Crystal & Symmetry & Functional & Result \\
\hline
SrPt₃Cu₂ & P6/mmm, No. 191 & r2SCAN & zz component of the Pt electric-field-gradient tensor in its principal axis system -26.6 ×10²¹ V/m²; ηQ(Pt) 0.69 \\
NaIrTl₂H₆ & P3̄m1, No. 164 & r2SCAN & zz component of the Ir electric-field-gradient tensor in its principal axis system -6.45 ×10²¹ V/m²; ηQ(Ir) 0.00 \\
PtCu₂ & C2/m, No. 12 & r2SCAN & zz component of the Pt electric-field-gradient tensor in its principal axis system 5.50 ×10²¹ V/m²; ηQ(Pt) 0.24 \\
La₆AuZn & I4/mmm, No. 139 & r2SCAN & zz component of the Au electric-field-gradient tensor in its principal axis system -8.60 ×10²¹ V/m²; ηQ(Au) 0.00; magnitude of the Au quadrupole coupling constant 114 MHz; max. NQR freq. (Au) 56.9 MHz; zz component of the Zn electric-field-gradient tensor in its principal axis system -2.72 ×10²¹ V/m²; magnitude of the Zn quadrupole coupling constant 8.03 MHz \\
NaHgAs & Fddd, No. 70 & r2SCAN+rVV10 & zz component of the Hg electric-field-gradient tensor in its principal axis system -72.7 ×10²¹ V/m²; ηQ(Hg) 0.25 \\
Rb₂La₂IrO₇ & R3̄c, No. 167 & r2SCAN & zz component of the Ir electric-field-gradient tensor in its principal axis system 5.97 ×10²¹ V/m²; ηQ(Ir) 0.03; magnitude of the Ir quadrupole coupling constant 118 MHz; max. NQR freq. (Ir) 58.9 MHz \\
TbPt₄In & F4̄3m, No. 216 & r2SCAN & zz component of the Pt electric-field-gradient tensor in its principal axis system -31.0 ×10²¹ V/m²; ηQ(Pt) 0.00 \\
MgZrIrPt & I4̄m2, No. 119 & r2SCAN & zz component of the Ir electric-field-gradient tensor in its principal axis system 3.74 ×10²¹ V/m²; ηQ(Ir) 0.00; magnitude of the Ir quadrupole coupling constant 73.8 MHz; max. NQR freq. (Ir) 36.9 MHz \\
MnRh₂Ir & P4/mmm, No. 123 & r2SCAN & zz component of the Rh electric-field-gradient tensor in its principal axis system -1.07 ×10²¹ V/m²; ηQ(Rh) 0.77 \\
Ca₂PtSi₂ & C2/m, No. 12 & r2SCAN & zz component of the Pt electric-field-gradient tensor in its principal axis system 42.1 ×10²¹ V/m²; ηQ(Pt) 0.27 \\
LaAuOSe & Cmme, No. 67 & r2SCAN & zz component of the Au electric-field-gradient tensor in its principal axis system -30.3 ×10²¹ V/m²; ηQ(Au) 0.56 \\
Sr₂Cu & C2/m, No. 12 & r2SCAN+rVV10 & zz component of the Cu electric-field-gradient tensor in its principal axis system 3.62 ×10²¹ V/m²; ηQ(Cu) 0.91; magnitude of the Cu quadrupole coupling constant 19.2 MHz; max. NQR freq. (Cu) 10.9 MHz \\
Ir₂AuSn₄ & R3̄m, No. 166 & r2SCAN & zz component of the Ir electric-field-gradient tensor in its principal axis system -9.52 ×10²¹ V/m²; ηQ(Ir) 0.00; magnitude of the Ir quadrupole coupling constant 188 MHz; max. NQR freq. (Ir) 93.9 MHz; zz component of the Au electric-field-gradient tensor in its principal axis system -32.4 ×10²¹ V/m²; ηQ(Au) 0.00 \\
PdPtCuGa & Pmmm, No. 47 & r2SCAN & zz component of the Pt electric-field-gradient tensor in its principal axis system -19.4 ×10²¹ V/m²; ηQ(Pt) 0.54 \\
Ba₂IrN & P4/mmm, No. 123 & r2SCAN+rVV10 & zz component of the Ir electric-field-gradient tensor in its principal axis system -56.9 ×10²¹ V/m²; ηQ(Ir) 0.00 \\
Sr₂AuGaP & P2₁/m, No. 11 & r2SCAN+rVV10 & zz component of the Au electric-field-gradient tensor in its principal axis system 48.0 ×10²¹ V/m²; ηQ(Au) 0.56; magnitude of the Au quadrupole coupling constant 635 MHz; max. NQR freq. (Au) 334 MHz \\